compound  symmetry  case  functional  remark  result
LaSiP3  P21/c  La vacancy migration, ion charge: 3, path: the easiest that leads in all three directions  r2SCAN on a learned potential's paths  -  energy barrier for 3D migration 3.73 eV
tetragonal scheelite BiVO4  I41/a  N on O's site  r2SCAN with HSE06 band edges  -  (3+/2+) level relative to the valence band maximum 1.29 eV; (3+/2+) level's depth below the conduction band minimum 2.00 eV
θ-Al2O3  -  (Ga_{Al} + V_{Al}) complex  HSE  Ga_Al–v_Al(-3) may not be converged  (2−/3−) level relative to the valence band maximum 2.41 eV; (2−/3−) level's depth below the conduction band minimum 4.15 eV
Sr0.75Ba0.25Gd2O4  Pnma  random alloy  HSE  -  calculated energy gap 4.97 eV
ZnGa2GeN4  I-42m  Si_{Ga} defect  r2SCAN with HSE06 band edges  -  (+/0) level relative to the valence band maximum 2.96 eV; (+/0) level's depth below the conduction band minimum 0.03 eV
SrSnV2O8  C2/c  Si_{V} defect  r2SCAN with HSE06 band edges  -  unpaired-spin count for q = +1 0.00; unpaired-spin count for q = 0 1; unpaired-spin count for q = -1 0.00
In4Sn3O12  P1  N_{O} defect, Wyckoff position 1a at (0.57, 0.1, 0.46), chemical potentials most favourable to the defect  r2SCAN with HSE06 band edges  further charges may be stable  defect formation energy ΔHD,q (q = +3, EF = EV) -1.80 eV; defect formation energy ΔHD,q (q = +2, EF = EV) 0.08 eV; defect formation energy ΔHD,q (q = +1, EF = EV) 2.03 eV; defect formation energy ΔHD,q (q = 0, EF = EV) 3.28 eV; defect formation energy ΔHD,q (q = -1, EF = EV) 4.92 eV
K2CdO2  Pbcn  Cd_{K} defect  HSE  further charges may be stable  (+/−) level relative to the valence band maximum 2.65 eV; (+/−) level's depth below the conduction band minimum 0.08 eV
Pt0.508Co0.492  Fm-3m  statistically disordered mixed crystal  r²SCAN  -  ΔE_mix -77.6 meV/atom; interaction parameter of mixing Ω_mix -0.311 eV per shared site; net spin moment ms 1.16 μB per atom; ρ 15.86 g/cm³; (V − V_Vegard)/V_Vegard 3.4 %
HfZrO4  Pc  (C_{O} + Ga_{Hf}) complex, ordered alloy  HSE  -  net spin moment at charge +3 0 μ_B; net spin moment at charge +1 0 μ_B; net spin moment at charge -3 0 μ_B
(001) CaCo2As2 surface  I4/mmm  terminated by half a plane of Ca over As  r²SCAN  -  mean in-plane tensile surface stress 1.4 N/m
(101) GaAlTeO6 surface  P42nm  terminated by O over Al, from the bulk band edges  r²SCAN  -  ionization potential 7.51 eV
(010) Ni8GeSi7 surface  P-1  terminated by Si over Ni, Ni, Si, Ni, Si and Ge  r²SCAN  -  E_vac − EF 4.85 eV
beta-Ga2O3  C2/m  Ca on Ga's site next to Hf on Ga's site  HSE  -  net spin moment at charge +1 1 μ_B; net spin moment at charge 0 0 μ_B
AgNO3  R3c  Co_{Ag} defect  r2SCAN with HSE06 band edges  further charges may be stable  E_ZPL (hole capture, initial charge 0) 2.48 eV; structural relaxation energy after a defect of charge 0 captures a hole 0.44 eV; average phonon energy ⟨ħω⟩ for hole trapping at a defect of charge 0 92 meV; ΔEb (classical, nonradiative hole capture, q = 0) 2.36 eV; free-to-bound emission peak (radiative hole capture, initial q = 0) 2.04 eV; full width at half maximum of the emission band at 300 K for hole capture at charge 0 0.49 eV
(010) double perovskite LiLa2SbO6 surface  -  terminated by O over O  r²SCAN  -  energy of occupied surface states above the valence band maximum 0.41 eV; depth of empty surface states below the conduction band minimum 0.76 eV; mean in-plane tensile surface stress -0.3 N/m
Ba2Sr3As4  P21/c  C_{As} defect, 4e site (0.0, 0.11, 0.61)  r2SCAN+rVV10 with HSE06 band edges  -  full width at half maximum of the emission band at 300 K for hole capture at charge -1 0.30 eV
orthorhombic Al2Mo3O12  -  F_{O} defect, on the 8d position, fractional coordinates 0.24, 0.18, 0.49  r2SCAN with HSE06 band edges  -  full width at half maximum of the emission band at 300 K for hole capture at charge 0 0.79 eV
(103) LuNi2Si2 surface  I4/mmm  terminated by Ni over Si  r²SCAN  -  specific surface energy 1.65 J m⁻²
(010) MgGa2S4 surface  C2/c  terminated by MgGa2S4 over 2 S, from the bulk band edges  r²SCAN  -  ionization potential 6.19 eV
Cu2SiSe1.5S1.5  Cc  statistically disordered mixed crystal  r²SCAN  -  ΔHf -0.44 eV atom⁻¹
Cd4OS3  Pmn21  (110) surface, ending in S over Cd and S  r²SCAN  -  mean in-plane tensile surface stress 0.4 N/m
ScSiTe3  P-31m  H_{i} defect, growth conditions giving the lowest defect formation energy  r2SCAN+rVV10 with HSE06 band edges  -  midgap formation energy 1.59 eV
1T-VSe2  -  single aluminum impurity atom  r2SCAN+rVV10  it replaces V  ΔH_sol at saturation 0.57 eV; solute relaxation volume 1.8 Å³ per solute atom